Simulation summary

With DFT-HSE06, we obtain for a Co_i center in B1 magnesium oxide (remark: a lower state may be missing; this method missed its lab check on levels) a no-phonon line energy for electron trapping by the defect in charge state +2 of 3.88 eV, an E_rel (e⁻ capture at q = +2) of 1.67 eV, an average vibrational quantum for electron capture by a centre of charge +2 of 71 meV, a HR factor S, lower limit (e⁻ capture, charge state +2) of 23.5, a classical nonradiative multiphonon (NMP) barrier for electron capture in charge state +2 of 0.74 eV and a photoluminescence peak energy for radiative recombination of a conduction-band electron with the defect in charge state +2 of 2.22 eV. With scalar-relativistic r2SCAN, we obtain for the Cr–Sb pair (neutral atoms, isolated) (lowest-energy state found, separate α and β spatial orbitals) (remark: spin-contaminated, so the true ground state's may differ) a net unpaired electron count at an internuclear distance of 2.2 Å of 3 and a net unpaired electron count at an internuclear distance of 2.4 Å of 3. Calculations on an O atom (of a hydroxyl; neighbours Zn at 2.03 Å (which has 5 O), In at 2.10 Å (5 O), Zn at 2.32 Å (6 O); H at 0.990 Å; 0.99 Å from the defect) at an O vacancy holding two H (charge +2; as one H on metal and a hydroxyl; the missing O was bonded to 3 In and 1 Ga; nearest metals Ga at 1.8 Å, In at 2.3 Å, In at 2.5 Å, In at 2.5 Å and Ga at 3.6 Å) in amorphous mixed oxide of indium, gallium and zinc in the atomic proportions 2:1:2 with HSE06 ΔSCF on r2SCAN geometries (remark: a learned potential made the glass; without the cell's charged background, about 0.2 eV higher per unit of positive charge) yield an O 1s BE shift vs. mean O BE of the defect-free film of 1.46 eV. With r2SCAN+rVV10//rev-vdW-DF2, we obtain for a (102)-oriented surface of titanium trialuminide (Al3Ti) [I4/mmm] (axes: 3.8 × 3.8 × 8.6 Å) (remark: not checked against measurements) a workfunction of 4.08 eV. With r2SCAN+rVV10, we obtain for an Er_W center in tungstenite (tungsten disulfide) [P6_3/mmc] a distance between Er and its nearest neighbor S in the 0 charge state of 2.55 Å and an erbium displacement from the lattice site in the 0 charge state of 0.02 Å. With RPBE, we obtain for the clean W-terminated WC(0001) surface with an adsorbed Cu_3 cluster (lowest-energy structure found, unreacted with the surface) (remark: the same calculation in r2SCAN+rVV10 missed its lab check) a −E_form per atom of the adsorbed cluster, relative to isolated adatoms (positive = stable) of 0.11 eV, an E_detach (one atom to an isolated adatom) of 0.33 eV, a formation energy per atom relative to the bulk metal of 0.02 eV and a cohesive energy per atom of the adsorbed cluster, including its bonding to the surface, vs. free atoms (positive = bound) of 3.02 eV. With HSE06 ΔSCF on r2SCAN+rVV10 geometries, we obtain for a C atom (in C12H34HfN4; bonded to 3 H and N; C-N 1.48 Å; one of 3 alike) of reacted Hf(NEtMe)4 (turned into C12H34HfN4 (with H2 from the slab, on O)) on α-cristobalite SiO2(101) with 4.9 single silanols per nm² (coverage 0.61 per nm²) (remark: not checked against measurements; other products may be lower) a C 1s CLS (reference: C bound to 3 H and 1 N in gas-phase TEMAHf) of 0.70 eV. With harmonic transition-state theory on r2SCAN+rVV10//rev-vdW-DF2, we obtain for C2H2(ads) → CHC(ads) + H(ads) on Si-terminated TaSi2(10-12) (remark: the same calculation in rev-vdW-DF2 missed its lab check on barriers) a log10 of the forward rate coefficient in s⁻¹ at 200 °C of 4.1, a log10 of the forward rate coefficient in s⁻¹ at 300 °C of 5.7, a log10 of the forward rate coefficient in s⁻¹ at 400 °C of 6.8, a log10 of the reverse rate constant in s⁻¹ at 300 °C, per site at unit coverages of 3.7 and a log10 of the reaction probability per gas-surface collision at 300 °C of 0.0. Calculations on a Ge_Ti center in anatase (titanium dioxide) (charge +1, spin 1/2, about Cs symmetry, nucleus: Ge with 6 O at 1.83 to 1.97 Å, part of the defect, 1.97 Å from the atom with the most spin) with PBEsol on HSE06 geometries (remark: the isotropic part lacks core polarization) yield an isotropic ⁷³Ge hyperfine constant of 7.96 MHz and a b(⁷³Ge) (hyperfine tensor with A∥ = a + 2b) of 0.20 MHz. With PBE0-D3(BJ), we obtain for the gas-phase reaction SbBr3 + HF → SbFBr2 + HBr a magnitude of the imaginary vibrational frequency at the first-order saddle point of 237 cm^-1, an internuclear distance of the partially broken F-H bond in the activated complex of 1.108 Å, an internuclear distance of the partially broken Sb-Br bond in the activated complex of 2.964 Å, a forming Br-H bond length in the transition state of 1.736 Å and a forming Sb-F bond length in the transition state of 2.138 Å. With HSE06 ΔSCF on r2SCAN+rVV10 geometries, we obtain for a C atom (in C2H5S; bonded to 2 H, C and S) of the adsorbed product of the step OH* + EtSH → SEt* + H2O on In2O3(111) (bixbyite, hydroxylated, bridging OH: 3.4 nm⁻²) (adsorption density 0.56 nm⁻²) (remark: not checked against measurements; the product may have lower forms) a core-level C 1s binding-energy shift (relative to C bonded to 2 H, C and S in gaseous EtSH) of -1.90 eV. With DFT-HSE06, we obtain for defect complex of an oxygen vacancy and an added chlorine atom near the a-Al2O3/a-InGaZnO4 heterointerface (2.0 angstroms inside the Al2O3 (amorphous) from interface 1) (remark: one site in one model; shallow levels aren't counted) a stable charge state across the a-InGaZnO4 band gap of 1 e. With ωB97M-V/C-PCM//B3LYP-D4, we obtain for the aqueous oxidation of the Ge-H bond of Ge(GeH3)F2-H (a cluster model of germanium) by H2O2 (3 further explicit waters, etchant at 1 mol/L, an alternative to the lowest path found, one-step oxidation) (remark: this method missed its lab check; a closed shell was kept, though an open one is lower; probably too high, as this functional overestimates saddles with a long O-O bond; ωB97M-V's barriers for Ge and SiGe are far above those from measured etch rates) a Gibbs free energy of activation ΔG‡ at 25 °C for the greatest climb from the reactants or any previously reached minimum of 174.7 kJ mol⁻¹. Calculations on an O atom (bonded to 4 Ga; 3.62 Å from the defect) at interstitial H (charge -1; as H on metal; nearest metals Ga at 1.6 Å, Ga at 2.8 Å, Ga at 2.9 Å, Ga at 3.0 Å and Ga at 3.2 Å) in amorphous Ga2O3 with LAK on r2SCAN geometries (remark: such values missed their lab check; a learned potential made the glass; usually not the lowest form at this charge) yield a C_Q(¹⁷O) of -2.39 MHz. With scalar-relativistic r2SCAN, we obtain for an isolated pair of neutral S and Ta atoms (lowest electronic state found) an energy difference ΔE between the second-lowest and lowest electronic configurations found at a separation of 1.5 Å of 0.10 eV, an energy difference ΔE between the second-lowest and lowest electronic configurations found at a separation of 1.6 Å of 0.10 eV, an energy difference ΔE between the second-lowest and lowest electronic configurations found at a separation of 1.8 Å of 0.13 eV and an energy difference ΔE between the second-lowest and lowest electronic configurations found at a separation of 2 Å of 0.11 eV. With transition-state theory on rev-vdW-DF2//r2SCAN+rVV10, we obtain for the reaction Mo(C6H6)2 → Mo(C6H6)* + C6H6 at a full inhibitor layer of acetylacetone (enol) (bound by Hacac + OH* → C5H7O2* + H2O; 3.6 per nm²) on non-crystalline Al2O3 with 7.2 surface OH groups per square nanometer (cell footprint 1.11 nm², gas pressure set to 10 Pa) (remark: not checked against measurements; a higher saddle may lie on the way; a structure isn't fully relaxed; from a constrained structure, not a true saddle; one patch of a glass that a learned potential made; the slab has a lower form; with estimated vibrations) a log10 of the net rate per site in s⁻¹ at 150 °C, for this reaction in the absence of competing ones of -48.9, a log10 of the net rate per site in s⁻¹ at 250 °C, for this reaction in the absence of competing ones of -39.4 and a log10 of the net rate per site in s⁻¹ at 350 °C, for this reaction in the absence of competing ones of -32.9. Calculations on 4H-SiC(0001), with one H on each top Si atom, after adsorbing 8.1 H per nm² (0.98 nm² cell) with r2SCAN+rVV10 (remark: a rebuilt layer, which a real surface needn't reach; from a provisional projection; on the hexagonally stacked one of this polytype's two terraces) yield a mean ICOHP per H–C bond, added H with 1 C neighbours of -8.63 eV and an average H–C ICOBI of added H atoms coordinated to 1 C of 0.91. Calculations on the etch step (*Si)(*SiH)2SiH + NH3(g) → (*SiH)2SiH(NH2) + *SiH (NH3 breaking the Si-Si back bond) on H/Si(110) at a coverage of one H on every top-layer Si atom (supercell cross-section 1.25 nm²) with transition-state theory on rev-vdW-DF2//r2SCAN+rVV10 (remark: r2SCAN+rVV10 missed its lab check on barriers) yield a common logarithm of the rate in s⁻¹ per empty site for crossing the barrier from the gas at 1 Torr and 25 °C of -12.2, a common logarithm of the rate in s⁻¹ per empty site for crossing the barrier from the gas at 1 Torr and 250 °C of -6.0, a common logarithm of the rate in s⁻¹ per empty site for crossing the barrier from the gas at 1 Torr and 600 °C of -2.6 and a log₁₀ of the surface reaction rate constant k (s⁻¹) from the adsorbed state at 25 °C of -6.6. With non-spin-polarized r2SCAN+rVV10//rev-vdW-DF2, we obtain for the BBB* → B2* + B* reaction on NiSi2(111) (remark: the same calculation in rev-vdW-DF2 missed its lab check; these minima needn't be the lowest) a ΔE‡_fwd relative to the local minimum adjoining the TS on the reactant side of 0.771 eV and a reverse Ea from the product-side minimum next to the TS of 0.446 eV. With PBEsol + non-self-consistent spin-orbit coupling on rescaled r2SCAN geometries, we obtain for a free-standing [010] nanowire (d = 1.03 nm) of platinum silicide (PtSi) [Pnma] (20 atoms/cell, cell formula Pt10Si10, 300 K, I ∥ wire axis) (remark: not checked against measurements) a ballistic conductance of 4.91 G₀, a Sharvin conductance per unit area of 0.459 ×10¹⁵ S/m², an area-normalized ballistic conductance relative to bulk of 1.13 and a conductivity ratio σ/σ_bulk assuming equal, constant relaxation times of 0.698. With PBEsol on r2SCAN geometries, we obtain for vacancy-assisted zirconium migration in copper dialuminide (CuAl2) [I4/mcm] (Al-substitutional, in a pair with V_Al, rich limits at Δμi = 0 or zero vacancy formation energy, whichever is reached first, without other compounds) (remark: the same calculation in r2SCAN missed its lab check; an upper bound; diffusion in real samples may be far faster) an activation energy for diffusion including vacancy formation in the copper-rich limit of 1.88 eV and an activation energy for diffusion including vacancy formation in the aluminum-rich limit of 2.15 eV. With optB88-vdW//r2SCAN+rVV10, we obtain for the reaction O-H* + Hf(MeCp)2Me(OMe) → O-Hf(MeCp)2(OMe)* + CH4 (Hf(MeCp)2Me(OMe) = methoxo(methyl)bis(methylcyclopentadienyl)hafnium) on hydroxylated m-ZrO2(-111), bridging OH coverage 4.5 nm⁻² (simulation cell cross-section 1.33 nm²) (remark: r2SCAN+rVV10 missed its lab check on barriers; includes a rearrangement of the surface; other bonds change too) an ETS − EIS, with the adsorbed state as initial state (IS) of 0.65 eV. With HSE06 on r2SCAN+rVV10 geometries, we obtain for tetragonal (P42/nmc) ZrO2 doped with 6.25 at.% Si (cation basis) (in-plane lattice fixed to the polar phase's (111) plane at +1% biaxial strain, most stable orientation of this phase, one Zr30Si2O64 special quasirandom structure) (remark: the same calculation in r2SCAN+rVV10 missed its lab check; the polar phase is strongly distorted; the tetragonal cell is distorted, and is tetragonal only on average) a film energy relative to the polar orthorhombic phase (Pca2_1) film of -30.0 meV per formula unit. Calculations on an O atom (bonded to 1 Ga at 1.85 Å and 2 Hf at 2.03 to 2.19 Å; 1.2 Å into the amorphous HfO2 from the interface) in a stack of HfO2-covered, gallium-terminated GaAs(001) with HSE06 ΔSCF (remark: atoms' shifts narrowly missed their lab check; one small model of the interface) yield an O 1s BE shift (reference: mean peak position inside the amorphous HfO2 film) of 0.06 eV. Calculations on an unsaturated bond on a C atom bonded to three Si atoms, close to the interface of Al2O3 on 4H-SiC(0001) (1.0 Å into the 4H-SiC from interface 2, the C face, (000-1), of 4H-SiC against Al2O3, total charge 0, reaction: C-H → bare C + H in a nearby bond) with DFT-HSE06 (remark: one path at one site in one model; the atom ends bonded to another, not bare; the bonds that change differ from those named; the products have a lower arrangement; this method missed its lab check) yield a reverse barrier of 1.42 eV and a reaction energy of 1.63 eV. Calculations on the gas-phase reaction SnMe2(OMe)2 → SnMe(OMe)2 + Me with a collision-limit estimate on CCSD(T)//PBE0-D3(BJ) (remark: not checked against measurements) yield an upper-bound log10 k(p→∞) at 200 °C, with k in s⁻¹ of -13.2, an upper-bound log10 k(p→∞) at 300 °C, with k in s⁻¹ of -7.6 and an upper-bound log10 k(p→∞) at 400 °C, with k in s⁻¹ of -3.7. Calculations on the aqueous cleavage of the Si-H bond of Si(OH)3-H by water (3 further explicit waters, in pure water, an alternative to the lowest path found, associative path) with ωB97M-V/C-PCM//B3LYP-D4 (remark: this method missed its lab check) yield a Gibbs free energy of activation ΔG‡ at 25 °C for the greatest climb from the reactants or any previously reached minimum of 116.2 kJ mol⁻¹. Calculations on the gas-phase dissociative ionization e⁻ + BH2(NMe2) → BH(NMe2)⁺ + H + 2 e⁻ with CCSD(T)//ωB97X-D3(BJ) (remark: not checked against measurements) yield a thermodynamic threshold energy at 0 K of 10.90 eV. With transition-state theory on rev-vdW-DF2//r2SCAN+rVV10, we obtain for the reaction BuPO3H2 → C4H10O3P* + H* (by C-H scission; BuPO3H2 = butylphosphonic acid) on bare Ru(0001) slab (cell footprint 1.01 nm², gas pressure set to 10 Pa) (remark: this method missed its lab check on sticking probabilities; assumes that the H is carried off; crowded by its periodic images; with estimated vibrations) a log10 of the net rate per site in s⁻¹ at 150 °C, for this reaction in the absence of competing ones of 4.3, a log10 of the net rate per site in s⁻¹ at 250 °C, for this reaction in the absence of competing ones of 4.3, a log10 of the net rate per site in s⁻¹ at 350 °C, for this reaction in the absence of competing ones of 4.2 and a log10 of the net rate per site in s⁻¹ at 450 °C, for this reaction in the absence of competing ones of 3.9. With DFT-r2SCAN, we obtain for GaAs (F-43m) with C on 6.25% of the As sites (1.4×10²¹ cm⁻³) (periodic array of neutral dopants, at the undoped r2SCAN lattice, no spin-orbit coupling) (remark: not checked against measurements) a Fermi level position below the valence band maximum of the undoped host at the same hole concentration with a jellium background of 0.346 eV. Calculations on polar orthorhombic (Pca21) Hf0.5Zr0.5O2 with Yb on 6.25% of the cation sites and compensating vacancies on 1.56% of the O sites (zero stress, single Hf15Zr15Yb2O63 SQS, homogeneous polarization switching via Pbcm, O ions crossing the cation planes) with DFT-r2SCAN (remark: the same calculation in r2SCAN+rVV10 missed its lab check; real films switch at far lower fields) yield an ideal coercive field from the steepest point of the switching energy profile, forward of 18.2 MV/cm and an intrinsic coercive field from the maximum slope of the switching path, backward of 17.0 MV/cm. Calculations on the gas-phase dissociation SH(NMe2) → S(NMe2) + H with B2GP-PLYP-D3(BJ)//ωB97X-D3(BJ) (remark: not checked against measurements) yield a bond dissociation energy at 0 K of 2.80 eV.